Calculated properties

## amorphous InGaZnO4 of low density (4.75 g/cm³), O atom (bonded to 1 In, 1 Ga and 1 Zn; 3.76 Å from the defect) at an O vacancy holding one H (charge -1; as H on metal; the missing O was bonded to 3 In; nearest metals In at 2.0 Å, In at 2.6 Å, In at 2.9 Å, Zn at 3.1 Å and In at 3.6 Å)
DFT (r2SCAN) results
remark: not checked against measurements; a learned potential made the glass; metals trap two of the electrons, and in HSE06 such forms are almost never as stable as charge +1; without the cell's charged background, about 0.2 eV higher per unit of positive charge; with the core hole its sign may differ
initial-state O 1s binding-energy shift (relative to its element's mean in the defect-free film): 0.44 eV
initial-state O 1s binding-energy shift (relative to the same atom without the defect): 0.10 eV

## MgO [Fm-3m], Cl migration by the vacancy mechanism, path: the lowest for long-range travel, on O's site, paired with a vacancy of O, charge +1
hybrid DFT (HSE06) results
remark: a rival form or path lies close; not checked against measurements
lowest principal value of the saddle's elastic dipole less the ground state's orientation average (positive if it expands the crystal): 6.7 eV
middle principal value of the saddle's elastic dipole less the ground state's orientation average (positive if it expands the crystal): 8.9 eV
highest principal value of the saddle's elastic dipole less the ground state's orientation average (positive if it expands the crystal): 18.8 eV